First-principles data

[TASK on r²SCAN+rVV10 geometries] substitutionally V-doped HfS₂ (P-3m1, 4.17% of Hf sites, 6.2×10²⁰ cm⁻³), bulk layered material, ordered neutral dopants, lattice constants fixed at pristine r2SCAN+rVV10 values, SOC neglected (remark: not checked against measurements): calculated average energy of the lowest majority-spin dopant band in the gap above the VB edge = 0.23 eV, calculated lower edge of the lowest majority-spin in-gap impurity band relative to the VBM = 0.17 eV, calculated upper edge of the lowest impurity band for majority spin in the forbidden gap relative to the valence-band top = 0.29 eV, occupation of the lowest majority-spin impurity-derived band between the VBM and CBM = 50 %, PDOS weight on V of the lowest majority-spin in-gap impurity state = 72 %, share on V's neighbours of the lowest majority-spin impurity band in the gap = 14 %
[TASK on r²SCAN geometries] Tl-substituted 4H-SiC (P63mc, 2.78% of C atoms replaced, dopant density 1.3×10²¹ cm⁻³), ordered array of neutral impurities on hexagonal (h) sites, 4 nearest-neighbor Si, pure host's r2SCAN lattice, local symmetry 3m, spin-orbit coupling neglected (remark: not checked against measurements; another form is close in energy, and other methods may prefer it): calculated average energy of the lowest majority-spin dopant band in the gap above the VB edge = 1.28 eV, calculated lower edge of the lowest majority-spin in-gap impurity band relative to the VBM = 1.12 eV, calculated upper edge of the lowest impurity band for majority spin in the forbidden gap relative to the valence-band top = 1.36 eV, occupation of the lowest majority-spin impurity-derived band between the VBM and CBM = 100 %, PDOS weight on Tl of the lowest majority-spin in-gap impurity state = 33 %, share on Tl's neighbours of the lowest majority-spin impurity band in the gap = 26 %